DFT results

Calculations on the (11-20) surface of ZrMoN2 in P-6m2 (4.4 Å film) with GGA-PBEsol yield a work function Φ of 3.67 eV.
With r²SCAN, we obtain for a (112̄0)-oriented film of B₂V (thickness: approx. 8 Å) a work function Φ of 5.24 eV.
Calculations on an Al dopant on a Ge site (Al_Ge) in a sheet of GeSe (Al doping level: 5.56%) with PW91 yield a work function Φ of 3.91 eV.
Calculations on a (010)-oriented CHf₄N surface in Cmmm, No. 65 (7.6 Å thick film) with r2SCAN+rVV10 yield a work function Φ of 3.58 eV.
Calculations on a (001)-oriented GaS₈V₄ surface in F4̄3m, No. 216 (9.7 Å thick film) with GGA-PBE yield a work function Φ of 5.14 eV.
Calculations on a (100)-oriented MnP surface in Pnma, No. 62 (7.7 Å thick film) with GGA-PBEsol yield a work function Φ of 4.90 eV.
With GGA-PBE, we obtain for a (101̄0)-oriented CoNiSi₄ surface in R3̄m, No. 166 (6.5 Å thick film) a work function Φ of 4.84 eV.
With GGA-PBEsol, we obtain for the (110) surface of FeNi2Zn in Pmmm (4.1 Å film) a work function Φ of 4.79 eV.
Calculations on the (010) surface of HfPtSi2 in Pmn21 (22.8 Å film) with GGA-PBEsol yield a work function Φ of 3.81 eV.
Calculations on a (110)-oriented CoFeO₂ surface in P4/mmm, No. 123 (8.5 Å thick film) with GGA-PBEsol (remark: not the ground state) yield a work function Φ of 4.20 eV.
With GGA-PBEsol, we obtain for a Zn dopant on a Ga site (Zn_Ga) in a sheet of GaSe (substitution level 1/18) (remark: doubtful) a work function Φ of 5.45 eV.
Calculations on a (001)-oriented GaMo₄S₈ surface in F4̄3m, No. 216 (14.5 Å thick film) with DFT-LDA (remark: doubtful) yield a work function Φ of 5.12 eV.
Calculations on the (010) surface of CuIn2 in C2/m (3.5 Å film) with GGA-PBE yield a work function Φ of 3.84 eV.
Calculations on a (112̄0)-oriented LaNi₂Si surface in R3̄m, No. 166 (4.0 Å thick film) with GGA-PBEsol yield a work function Φ of 3.78 eV.
Calculations on a (100)-oriented film of CuTi (thickness: approx. 8 Å) with GGA-PBE yield a work function Φ of 3.55 eV.
With r2SCAN+rVV10, we obtain for a (0001)-oriented Co₃Si surface in P6₃/mmc, No. 194 (5.9 Å thick film) a work function Φ of 5.04 eV.
Calculations on a sheet of VS2 in P-3m1 (4 layers) with GGA-PBE yield a work function Φ of 5.51 eV.
With PBE+D3(BJ), we obtain for a sheet of Hf4SeS3Te4 in P3m1 (1 layer) a work function Φ of 4.68 eV.
Calculations on a (100)-oriented orthorhombic GeNi surface in Pnma, No. 62 (8.1 Å thick film) with GGA-PBEsol yield a work function Φ of 4.68 eV.
Calculations on a (001)-oriented BIn₂ surface in Pnnm, No. 58 (7.6 Å thick film) with GGA-PBE yield a work function Φ of 3.92 eV.
With GGA-PBE, we obtain for a (112̄0)-oriented C₂MoSi surface in P6₃mc, No. 186 (7.8 Å thick film) a work function Φ of 4.62 eV.
With MS2, we obtain for an isolated sheet of CuGaI₄ in C2/m, No. 12 (3-layer-thick film) a work function Φ of 5.08 eV.
With GGA-PBEsol, we obtain for a (100)-oriented film of BiIn (~10 Å thick, outermost Bi replaced by Sb) a work function Φ of 4.16 eV.
Calculations on a (100)-oriented AuCoSi₂ surface in Pmn2₁, No. 31 (3.5 Å thick film) with GGA-PBE yield a work function Φ of 4.74 eV.